{"formula": "Be2Cm2GeO7", "sg": "P-421m", "xc": "r²SCAN", "calculated fundamental gap including spin–orbit effects [eV]": 3.38}
{"formula": "PuGeON", "sg": "Pmmn", "xc": "HSE", "calculated minimum direct energy gap [eV]": 1.23}